tetragonal Ba4SrFeSb2O12 (I4/mmm, no. 139) by r2SCAN+U → largest atom-resolved magnetic moment 3.82 μ_B, Js 0.23 T